{"compound": "Bi4Au3Nd3", "space_group": "I-43d", "method": "DD-r²SCANH", "remark": "4f levels left out", "DD-r²SCANH E_g(min. direct) − E_g(fundamental) [eV]": 0.04}
{"compound": "Pb2ZrTiO6", "space_group": "Fm-3m", "method": "DD-r²SCANH with spin-orbit coupling", "DD-r²SCANH E_g(min. direct) − E_g(fundamental) [eV]": 0.00}
{"compound": "orthorhombic tellurium(VI) fluoride", "method": "DD-r²SCANH with spin-orbit coupling", "DD-r²SCANH E_g(min. direct) − E_g(fundamental) [eV]": 0.00}
{"compound": "ScCu3Se3", "space_group": "R-3", "method": "DD-r²SCANH with spin-orbit coupling", "DD-r²SCANH E_g(min. direct) − E_g(fundamental) [eV]": 0.11}
{"compound": "orthorhombic zinc germanium dinitride", "space_group": "Pna2_1", "method": "DD-r²SCANH with spin-orbit coupling", "DD-r²SCANH E_g(min. direct) − E_g(fundamental) [eV]": 0.00}
{"compound": "Sb3AsS6", "space_group": "Pmn2_1", "method": "DD-r²SCANH with spin-orbit coupling", "DD-r²SCANH E_g(min. direct) − E_g(fundamental) [eV]": 0.02}
{"compound": "Ti2ZnMgO6", "space_group": "R3", "method": "DD-r²SCANH with spin-orbit coupling", "DD-r²SCANH E_g(min. direct) − E_g(fundamental) [eV]": 0.06}
{"compound": "In2Li2GeS6", "space_group": "Cc", "method": "DD-r²SCANH with spin-orbit coupling", "DD-r²SCANH E_g(min. direct) − E_g(fundamental) [eV]": 0.00}
{"compound": "Ag2AlBS4", "space_group": "I-4", "method": "DD-r²SCANH with spin-orbit coupling", "DD-r²SCANH E_g(min. direct) − E_g(fundamental) [eV]": 0.18}
{"compound": "CdBe4Te5", "space_group": "I-4m2", "method": "DD-r²SCANH with spin-orbit coupling", "DD-r²SCANH E_g(min. direct) − E_g(fundamental) [eV]": 0.00}
{"compound": "GaCu2BSe4", "space_group": "I-4", "method": "DD-r²SCANH with spin-orbit coupling", "DD-r²SCANH E_g(min. direct) − E_g(fundamental) [eV]": 0.00}
{"compound": "KMgAsO4", "space_group": "R-3", "method": "DD-r²SCANH with spin-orbit coupling", "DD-r²SCANH E_g(min. direct) − E_g(fundamental) [eV]": 0.00}
{"compound": "orthorhombic perovskite TmLaO3", "method": "DD-r²SCANH", "remark": "4f levels left out", "DD-r²SCANH E_g(min. direct) − E_g(fundamental) [eV]": 0.00}
{"compound": "chalcopyrite copper gallium ditelluride", "method": "DD-r²SCANH with spin-orbit coupling", "DD-r²SCANH E_g(min. direct) − E_g(fundamental) [eV]": 0.00}
{"compound": "GaAlTe2", "space_group": "P-6m2", "method": "DD-r²SCANH with spin-orbit coupling", "DD-r²SCANH E_g(min. direct) − E_g(fundamental) [eV]": 0.51}
{"compound": "CaF2", "space_group": "Fm-3m", "method": "DD-r²SCANH", "DD-r²SCANH E_g(min. direct) − E_g(fundamental) [eV]": 0.28}